DFT results

η-W3Mn3C / r2SCAN / elastic shear modulus: 143 GPa / Young's modulus: 348 GPa